Simulation summary

| Crystal | Symmetry | System | Method | Remark | Result |
|---|---|---|---|---|---|
| rhombohedral bismuth aluminum oxide (BiAlO3) | R-3c | - | PBEsol+SOC | - | calculated band gap 2.1 eV |
| rhombohedral Cs-K-Be-Bi compound Cs2K2BeBi2 | R-3m | - | GGA-PBEsol | - | formation energy -0.3 eV/atom |
| MgPb2SnTe4 | P2/m | - | PET-MAD-S 1.6 (machine-learned potential) | - | formation energy -0.6 eV/atom |
| PbCdSnS3 | P3m1 | +0.75% biaxial strain in the (0001) plane | SevenNet-0 (machine-learned potential) | - | lowest optical phonon at the zone centre (negative if imaginary) -28.74 cm⁻¹ |
| orthorhombic PdSn | - | - | PET-MAD-S 1.6 (machine-learned potential) | without LO-TO splitting | highest zone-center phonon 180 cm-1 |
| CuAgGeS2Te | Cm | - | N12 | - | electron effective mass 0.11 m_e |
| trigonal Cu-Ga compound Cu2Ga3 | P-3m1 | ε_[0001] = +2.25%, uniaxial | HSE | - | volume 16 Å³/atom |
| InBi | P63mc | - | GGA-PBEsol | without LO-TO splitting | highest zone-center phonon 146 cm-1 |
| monoclinic ordered Sn0.5Ge0.5S | Cm | - | r²SCAN | doubtful: it relaxed to a cell whose proportions differ from the given one's by over 8% | volume 23 Å³/atom |
| orthorhombic Co-Cu compound CoCu | Amm2 | - | r²SCAN | - | formation energy 0.1 eV/atom |
| LiScPtSi | F-43m | +1% biaxial strain in the (001) plane | PBEsol on HSE06 bands + SOC | - | hole mobility at 300 K (mean over directions) 150.1 cm²/(V s); hole mobility at 300 K (in the strained plane, on average) 147.0 cm²/(V s); hole mobility at 300 K (normal to the strained plane) 156.4 cm²/(V s) |
| GaAl2As3 | Pmn21 | - | vdW-DF3-opt2 | doubtful: it includes the strain energy of another functional's geometry | formation energy -0.5 eV/atom |
| ScIr2Ga | Fm-3m | +2% biaxial strain in the (110) plane | HSE | - | volume 15 Å³/atom |
| tetragonal magnesium hafnium nitride (MgHfN2) | I41/amd | - | PET-OMat-S (machine-learned potential) | - | volume 11 Å³/atom |
| hexagonal scandium zinc aluminum germanide (Sc3ZnAl3Ge2) | P-62m | - | LDA | - | density of states within about 0.2 eV of the Fermi level 0.488 states/eV per atom |
| tetragonal TaHfSi2P2 | P4mm | with the lattice vectors of TaNbSi2P2 | BEEF-vdW | - | density of states within about 0.2 eV of the Fermi level 0.205 states/eV per atom |